Within rev-vdW-DF2 on r²SCAN+rVV10 geometries, the reaction As-Se + H2 → As-H + H-Se of one molecule with one As-Se bond in As2Se3 (amorphous) (minimum encountered when sampling such bonds) (remark: barely checked against measurements; a learned potential made the glass; probably about 0.2 eV too low, to judge by coupled cluster on molecules) is found to have an energy of the activated complex relative to the free gas and the bare glass of 1.01 eV.
Within HSE06-D3(BJ)//r²SCAN+rVV10, the ligand transfer O* + SOF2 → O-SOF* + F*, which hands F to a top In atom (originally bonded to 5 O) on adsorbate-free In2O3(111) (bixbyite) (1.78 nm² surface cell) (remark: not checked against measurements; a higher saddle may lie on the way) is found to have an ETS − E_separated reactants of 0.01 eV and a barrier height for the reverse reaction of 0.94 eV.
The reaction Sn-O + H2O → Sn-OH + H-O of one molecule with one Sn-O bond in amorphous SnO2 (at one 2.05 Å bond picked as typical, with the attacked Sn bonded to 6 O, and the leaving O to 3 Sn at angles of 102° and 130° to the bond) was studied in rev-vdW-DF2 on r²SCAN+rVV10 geometries (remark: barely checked against measurements; a learned potential made the glass; other bonds change too; probably about 0.2 eV too low, to judge by coupled cluster on molecules; the search is unsure in glasses with a metal; the attacked bond doesn't fully break; includes a lasting rearrangement of the glass), where its energy of the activated complex relative to the free gas and the bare glass equals 1.85 eV.
Within r²SCAN+rVV10, the reaction Si-CH3 + CH3OH → Si-OCH3 + CH4 of one molecule with one Si-CH3 bond in methyl-terminated OSG (SiCOH) with Me/Si = 1.0 (Si22C22O33H66 cell) (representative scissile bond of 1.84 Å, attacked Si center bearing 3 O and 1 C, departing C bearing 3 H and 1 Si, angled 110°, 111° and 112° from that bond) (remark: barely checked against measurements; the glass is a bond-switching model; probably about 0.2 eV too low, to judge by coupled cluster on molecules) is found to have an energy of the activated complex relative to the free gas and the bare glass of 1.78 eV and an Ea (from the molecule's lowest state next to the bond) of 1.85 eV.
The reaction Si-O + CH3OH → Si-OCH3 + H-O of one molecule with one Si-O bond in Si28B6P4O75 model of BPSG with three B and two P for every 14 Si (attack at Si 4-fold coordinated by O, leaving O linked to 1 P and 1 Si with a 137° bond angle, one 1.64 Å bond chosen for low product energy) was studied in PBE0-D3(BJ) on r²SCAN+rVV10 geometries (remark: barely checked against measurements; the glass is a bond-switching model; probably about 0.2 eV too low, to judge by coupled cluster on molecules), where its energy of the activated complex relative to the free gas and the bare glass equals 0.80 eV and its Ea (from the molecule's lowest state next to the bond) equals 1.34 eV.
The reaction B2H6(g) → BH3* + BH3* (dissociative adsorption; the two halves go to opposite ends of two neighbouring dimers) at whichever two nearby dimer atoms give the lowest path (bare Si and bare Si) on clean Si(001)-2x1 (2.36 nm² surface cell) was studied in rev-vdW-DF2//r²SCAN+rVV10 (remark: r2SCAN+rVV10 missed its lab check on barriers), where its ETS − E(separated reactants) equals -0.26 eV.
The reaction Ge-O + HCl → Ge-Cl + H-O of one molecule with one Ge-O bond in amorphous GeO2 (at one 1.75 Å bond picked for a low transition state, with the attacked Ge bonded to 4 O, and the leaving O to 2 Ge at an angle of 128° to the bond) was studied in r²SCAN on r²SCAN+rVV10 geometries (remark: barely checked against measurements; a learned potential made the glass; other bonds change too; probably about 0.2 eV too low, to judge by coupled cluster on molecules; the highest of 2 saddles; a higher saddle may lie on the way), where its energy of the activated complex relative to the free gas and the bare glass equals 0.21 eV and its Ea (from the molecule's lowest state next to the bond) equals 0.46 eV.
The reaction Se-Se + HCl → Se-Cl + H-Se of one molecule with one Se-Se bond in GeSe2 (amorphous) (at one 2.4 Å bond picked for a low transition state, with the attacked Se bonded to 1 Ge and 1 Se, and the leaving Se to 1 Ge and 1 Se at an angle of 94° to the bond) was studied in PBE0-D3(BJ) on r²SCAN+rVV10 geometries (remark: barely checked against measurements; a learned potential made the glass; probably about 0.2 eV too low, to judge by coupled cluster on molecules; the highest of 2 saddles), where its energy of the activated complex relative to the free gas and the bare glass equals 1.41 eV and its Ea (from the molecule's lowest state next to the bond) equals 1.34 eV.
The reaction Ta-O + H2S → Ta-SH + H-O of one molecule with one Ta-O bond in Ta2O5 (amorphous) (one representative site, d(Ta–O) = 2.02 Å, ∠Ta–O–Ta = 167°, attacked Ta bound to 6 O, leaving O to 2 Ta) was studied in r²SCAN on r²SCAN+rVV10 geometries (remark: barely checked against measurements; a learned potential made the glass; probably about 0.2 eV too low, to judge by coupled cluster on molecules; the search is unsure in glasses with a metal; the attacked bond doesn't fully break), where its energy of the activated complex relative to the free gas and the bare glass equals 2.95 eV.
The reaction Nb-O + CH3OH → Nb-OCH3 + H-O of one molecule with one Nb-O bond in Nb2O5 (amorphous) (one representative site, d(Nb–O) = 2.05 Å, ∠Nb–O–Nb = 110°, attacked Nb bound to 7 O, leaving O to 2 Nb) was studied in r²SCAN on r²SCAN+rVV10 geometries (remark: barely checked against measurements; a learned potential made the glass; other bonds change too; probably about 0.2 eV too low, to judge by coupled cluster on molecules; the search is unsure in glasses with a metal; the attacked bond doesn't fully break), where its energy of the activated complex relative to the free gas and the bare glass equals 1.29 eV.
Within r²SCAN+rVV10, the reaction Al-O + NH3 → Al-NH2 + H-O of one molecule with one Al-O bond in amorphous LaAlO3 (lowest found in a search over such bonds) (remark: barely checked against measurements; a learned potential made the glass; probably about 0.2 eV too low, to judge by coupled cluster on molecules; the search is unsure in glasses with a metal) is found to have an energy of the activated complex relative to the free gas and the bare glass of -0.03 eV.
The reaction Ge-Se + H2O → Ge-OH + H-Se of one molecule with one Ge-Se bond in GeSe (amorphous) (attack on Ge bonded to 2 Se and 2 Ge, at one 2.43 Å bond chosen for a low-energy TS, the leaving Se linking 2 Ge at 94°) was studied in r²SCAN+rVV10 (remark: barely checked against measurements; a learned potential made the glass; probably about 0.2 eV too low, to judge by coupled cluster on molecules; the highest of 2 saddles), where its energy of the activated complex relative to the free gas and the bare glass equals 0.43 eV and its Ea (from the molecule's lowest state next to the bond) equals 0.68 eV.
The reaction Zn-O + H2 → Zn-H + H-O of one molecule with one Zn-O bond in ZnSnO3 (amorphous) (for one 2.07 Å Zn–O bond chosen for a low-energy transition state, attacked Zn bonded to 4 O, leaving O bonded to 3 Zn and 1 Sn at 97°, 111° and 125° to that bond) was studied in r²SCAN on r²SCAN+rVV10 geometries (remark: barely checked against measurements; a learned potential made the glass; probably about 0.2 eV too low, to judge by coupled cluster on molecules; the search is unsure in glasses with a metal; reducing the cations instead may be far more favourable; includes a lasting rearrangement of the glass), where its energy of the activated complex relative to the free gas and the bare glass equals 0.89 eV.
Within r²SCAN+rVV10, the reaction Y-O + NH3 → Y-NH2 + H-O of one molecule with one Y-O bond in Y2O3 (amorphous) (local geometry of one bond selected for a low transition state: length 2.19 Å, Y–O–Y angles involving it 113° and 124°, 6 O nearest neighbours at the attacked Y, 3 Y at the leaving O) (remark: barely checked against measurements; a learned potential made the glass; other bonds change too; probably about 0.2 eV too low, to judge by coupled cluster on molecules; the search is unsure in glasses with a metal; the attacked bond doesn't fully break; includes a lasting rearrangement of the glass) is found to have an energy of the activated complex relative to the free gas and the bare glass of -0.13 eV.
The reaction N-H* + SnCl4 → N-SnCl3* + HCl (first ligand exchange) on (0001) surface of β-Si3N4 covered with NH2 (6.0 nm⁻²) and NH (6.0 nm⁻²) (1.50 nm² supercell) was studied in HSE06-D3(BJ)//r²SCAN+rVV10 with a ωB97M-V cluster correction (remark: r2SCAN+rVV10 missed its lab check on barriers), where its barrier height measured from the separated reactants equals 0.03 eV and its activation barrier for the reverse reaction, starting from the adsorbed products equals 0.05 eV.
The reaction Si-O + H2S → Si-SH + H-O of one molecule with one Si-O bond in organosilicate glass (SiCOH) with one methyl group to three Si (modelled as Si30C10O55H30) (lowest found in a search over such bonds) was studied in rev-vdW-DF2 on r²SCAN+rVV10 geometries (remark: barely checked against measurements; the glass is a bond-switching model; probably about 0.2 eV too low, to judge by coupled cluster on molecules), where its energy of the activated complex relative to the free gas and the bare glass equals 1.11 eV.
Within rev-vdW-DF2 on r²SCAN+rVV10 geometries, the reaction Ge-S + NH3 → Ge-NH2 + H-S of one molecule with one Ge-S bond in amorphous GeS2 (at one 2.21 Å bond picked as typical, with the attacked Ge bonded to 4 S, and the leaving S to 2 Ge at an angle of 99° to the bond) (remark: barely checked against measurements; a learned potential made the glass; probably about 0.2 eV too low, to judge by coupled cluster on molecules) is found to have an energy of the activated complex relative to the free gas and the bare glass of 0.98 eV and an Ea (from the molecule's lowest state next to the bond) of 1.61 eV.
The reaction Si-O + HF → Si-F + H-O of one molecule with one Si-O bond in La2Si2O7 (amorphous) (one representative site, d(Si–O) = 1.66 Å, ∠Si–O–Si = 118°, attacked Si bound to 4 O, leaving O to 2 Si) was studied in PBE0-D3(BJ) on r²SCAN+rVV10 geometries (remark: barely checked against measurements; a learned potential made the glass; other bonds change too; probably about 0.2 eV too low, to judge by coupled cluster on molecules; the search is unsure in glasses with a metal; the highest of 2 saddles; the attacked bond doesn't fully break), where its energy of the activated complex relative to the free gas and the bare glass equals 0.79 eV.
Within rev-vdW-DF2 on r²SCAN+rVV10 geometries, the reaction Si-Si + HCl → Si-Cl + H-Si of one molecule with one Si-Si bond in a-SiOₓ (x = 1.5, Si44O66 model) (selected typical bond: 2.37 Å, target Si coordination: 3 O and 1 Si, leaving Si coordination: 2 O and 2 Si, angles to the bond at the leaving atom: 99°, 109°, 117°) (remark: barely checked against measurements; the glass is a bond-switching model; other bonds change too; probably about 0.2 eV too low, to judge by coupled cluster on molecules) is found to have an energy of the activated complex relative to the free gas and the bare glass of 1.93 eV and an Ea (from the molecule's lowest state next to the bond) of 1.07 eV.
The reaction Ga-O + H2 → Ga-H + H-O of one molecule with one Ga-O bond in Ga2O3 (amorphous) (single site chosen for a low-energy TS and product: bond length 1.78 Å, Ga under attack bound to 4 O, departing O bound to 2 Ga with a bond angle of 140°) was studied in r²SCAN on r²SCAN+rVV10 geometries (remark: barely checked against measurements; a learned potential made the glass; probably about 0.2 eV too low, to judge by coupled cluster on molecules; the search is unsure in glasses with a metal; reducing the cations instead may be far more favourable; the attacked bond doesn't fully break), where its energy of the activated complex relative to the free gas and the bare glass equals 0.70 eV and its Ea (from the molecule's lowest state next to the bond) equals 0.35 eV.
The reaction O-SiH(NMe2)2* + OH → O-SiH(NMe2)(OH)* + NMe2 (ligand's substitution by a radical; following O-H* + SiH(NMe2)3 → O-SiH(NMe2)2* + HNMe2; the grafted Si is bonded to one O of the surface) on α-cristobalite SiO2(101) slab with 4.9 single Si–OH groups per square nanometer of surface (1.63 nm² supercell) was studied in rev-vdW-DF2//r²SCAN+rVV10 (remark: not checked against measurements; a higher saddle may lie on the way), where its barrier height measured from the separated reactants equals -1.76 eV, its activation barrier for the reverse reaction, starting from the adsorbed products equals 0.46 eV and its overall barrier Eb (biggest climb from any state to a downstream state, up to and including desorption) equals 0.72 eV.
The etch step (*Ge)GeF3 + Br(g) → *Ge• + GeBrF3(g) (Br• breaking the last Ge-Ge back bond; once the site has reacted with 2 F2) on Ge(100)-(2×1) passivated with one F per dimer atom (two per dimer) (1.28 nm² surface cell) was studied in RPBE//r²SCAN+rVV10 (remark: r2SCAN+rVV10 missed its lab check on barriers; a barrierless path may exist; any barrier to the etchant's arrival is left out; its electronic state is in doubt; semilocal DFT tends to lower or remove radicals' barriers; the saddle covers only a later part of the step; without the halogen atom's spin-orbit coupling), where its ETS − E_separated reactants equals -0.89 eV.
The reaction Pt(MeCp)Me3 → Pt(MeCp)Me2* + Me* (dissociative adsorption) on clean W(110) (1.13 nm² surface cell) was studied in rev-vdW-DF2//r²SCAN+rVV10 (remark: r2SCAN+rVV10 missed its lab check on barriers; a barrierless path may exist; a higher saddle may lie on the way; crowded by its periodic images), where its ETS − E(separated reactants) equals -3.70 eV and its reverse activation barrier Ea(rev) equals 1.43 eV.
Within r²SCAN+rVV10, the reaction Si-OH + HBr → Si-Br + H2O of one molecule with one Si-OH bond in a-SiO2 with OH:Si = 1:6 (Si36O75H6 cell) (mean value for 3 representative bonds) (remark: barely checked against measurements; the glass is a bond-switching model; probably about 0.2 eV too low, to judge by coupled cluster on molecules; a higher saddle may lie on the way; at some sites it includes a lasting rearrangement of the glass; at some sites a higher saddle may lie on the way) is found to have an energy of the activated complex relative to the free gas and the bare glass of 0.97 eV.